Computed values

| Formula | Case | Functional | Remark | Adsorption energy (negative if bound) [eV] |
|---|---|---|---|---|
| MoO2Cl2 adsorption on chlorinated monoclinic HfO2(-111) bearing 2.3 μ1-Cl and 6.9 μ2-Cl per nm² | coverage 0.76 per nm², intact | RPA+rSE@PBEsol//r2SCAN+rVV10 | not checked against measurements | -0.50 |
| HfI4 adsorbed on α-cristobalite SiO2(101) with 2.4 OSiMe3 and 2.4 OH per nm² | coverage 0.61 per nm², intact | rev-vdW-DF2//r2SCAN+rVV10 | not checked against measurements; distant slab atoms move, so it may depend on the cell's size; one of several forms of this termination | -0.46 |
| SeEt2 adsorbed on bare Cu(111) | coverage 1.14 per nm², intact | r2SCAN+rVV10 | this method missed its lab check | -1.28 |
| SiMe3Cl adsorbed on Ge(100)-(2×1), with one OH and one H on each dimer, and every OH on the same side of the row | coverage 0.78 per nm², intact | HSE06-D3//r2SCAN+rVV10 | not checked against measurements; at best metastable, as a reacted form is lower in r2SCAN+rVV10 | -0.56 |